Simulation summary

crystal; system; method; remark; core-level C 1s binding-energy shift (relative to C bonded to 3 H and N in gaseous SiMe2(NMe2)2) [eV]
α-cristobalite SiO2(101) slab with single (Q3) silanols at a coverage of 4.9 nm⁻²; "C atom (in C4H11NSi; bonded to 3 H and N; one of 2 alike) of the adsorbed product of the step O-SiMe2(NMe2)* + H → O-SiMe(NMe2)(CH2)* + H2 (earlier: SiMe2(NMe2)2 binds at O-H and loses NMe2 as HNMe2), adsorption density 0.61 nm⁻²"; HSE06 ΔSCF on r²SCAN+rVV10 geometries; "not checked against measurements; the product may have lower forms"; 0.18